DFT results

r²SCAN+U predicts that CeBaCl5 (C2/c, no. 15) has a main component V_zz of the EFG tensor at Ba of 4.43 ×10²¹ V/m², a Ba quadrupolar asymmetry parameter η_Q of 0.19, a magnitude of C_Q(Ba) of 25.3 MHz and a highest-frequency Ba NQR line of 12.7 MHz.
r2SCAN gives IrMn2N (P-6m2, no. 187) a ΔH_f of -0.39 eV per atom.
r2SCAN gives LiCa2NpO6 (R3) a calculated bandgap of 1.36 eV.
r2SCAN predicts that TiV2Mn3 (P4/mmm) has a CIE L* of 74, a CIELAB a* of 2, a colour coordinate b* of -1 and a CIELAB chroma C* of 2.